gaseous [Y(OtBu)3]2 was studied in PBE0-D3(BJ), where its shortest Y–O bond distance between the central atom and a ligand equals 2.030 Å, its longest Y–O distance from central atom to ligand equals 2.242 Å, its central Y atomic charge from intrinsic atomic orbitals equals 1.32 e, its q(Y) of the central atom from Bader analysis equals 2.24 e and its interatomic distance between the two central atoms equals 3.491 Å.